{"formula": "alpha-GaN", "case": "W_i, net spin 2 μB at charge +2 and 1 μB at charge +1, in a metastable form at charge +1", "xc": "HISS", "remark": "such barriers missed their lab check, and real ones can be far lower", "non-radiative electron-capture barrier by Marcus theory, starting from charge state +2 [eV]": 0.00}
{"formula": "alpha-quartz SiO2", "sg": "P3221, no. 154", "case": "nearest-neighbor V_O–As_Si pair, net spin 1 μB at charge +2 and 0 μB at charge +1, in a metastable form at charge +1", "xc": "r2SCAN", "remark": "it has rearranged away from the named sites; an unsure charge correction; from an extrapolated curve; such barriers missed their lab check, and real ones can be far lower", "Marcus barrier for hole capture in charge state +1 [eV]": 0.17}
{"formula": "diamond cubic Si", "case": "Ge_i, net spin 1 μB at charge +1 and 0 μB at charge 0, in a metastable form at charge +1", "xc": "r2SCAN", "remark": "one charge is never the lowest (negative U); one vibration describes it poorly; such barriers missed their lab check, and real ones can be far lower", "non-radiative electron-capture barrier by Marcus theory, starting from charge state +1 [eV]": 0.12, "height of the crossing point above the initial-state minimum in the configuration coordinate diagram, hole capture at q = 0 [eV]": 0.02, "Marcus barrier for hole capture in charge state 0 [eV]": 0.02}
{"formula": "monoclinic HfO2", "sg": "P21/c, no. 14", "case": "Ba_Hf, net spin 1 μB at charge -1 and 0 μB at charge -2", "xc": "r2SCAN", "remark": "one charge is never the lowest (negative U); the host also self-traps holes; such barriers missed their lab check, and real ones can be far lower", "Marcus barrier for hole capture in charge state -2 [eV]": 0.01}